Computed values

Q: What does r2SCAN+rVV10 give for lone Nb atom on a free-standing 1H-MoS₂ sheet, one layer thick, with Re substituting for one Mo (where it lands)?
A: The q_Bader(Nb) is 1.20 e, the site-projected moment of Nb (Hirshfeld scheme) is 2.13 μ_B, the total spin moment M_tot is 4 μ_B, the minimum Nb–S distance is 2.28 Å and the minimum Nb–Re distance is 2.89 Å.

Task: estimate the r²SCAN result for an extra Nb atom in amorphous Ta75Si25 (relaxed from the largest voids, mean over sites) (remark: a learned potential made the glass).
Answer: net atomic charge of Nb from Bader analysis, saddle point of the easiest hop 0.20 e, Bader volume of Nb at the saddle point of the lowest-barrier hop 16.3 Å3, magnetic moment of Nb at the saddle point of the jump with the lowest migration barrier 0 μ_B and NN distance of Nb (saddle point, lowest-barrier hop) 2.52 Å

Task: estimate the r²SCAN result for niobium on the zirconium site (NbZr) in zirconium disilicide (ZrSi₂) [#63].
Answer: Nb Bader charge 1.01 e, magnetic moment on the Nb atom 0 μ_B, relaxation volume -5.6 Å3 and minimum Nb-Si distance 2.69 Å

Q: What does r²SCAN give for niobium diffusion via vacancies in rhenium (Re) [#194] (on Re's site, paired with a vacancy of Re)?
A: The Bader charge on Nb in the most stable configuration is 1.12 e, the Nb magnetic moment in the lowest-energy configuration is 0 μ_B, the relaxation volume in the lowest-energy state is -1.5 Å3 and the closest Nb-Re contact in the lowest-energy structure is 2.71 Å.

Task: estimate the r²SCAN result for interstitial Nb in amorphous Ni₆₀Nb₄₀ (relaxed from the largest voids, mean over sites) (remark: a learned potential made the glass).
Answer: net atomic charge of Nb from Bader analysis, saddle point of the easiest hop 0.61 e, Bader volume of Nb at the saddle point of the lowest-barrier hop 15.0 Å3, magnetic moment of Nb at the saddle point of the jump with the lowest migration barrier 0 μ_B and NN distance of Nb (saddle point, lowest-barrier hop) 2.40 Å

Task: estimate the r²SCAN result for interstitial Nb in amorphous Ru₄₆W₂₈N₂₆ (relaxed from the largest voids, mean over sites) (remark: a learned potential made the glass).
Answer: net atomic charge of Nb from Bader analysis, saddle point of the easiest hop 1.60 e, Bader volume of Nb at the saddle point of the lowest-barrier hop 12.3 Å3, magnetic moment of Nb at the saddle point of the jump with the lowest migration barrier 0 μ_B and NN distance of Nb (saddle point, lowest-barrier hop) 2.03 Å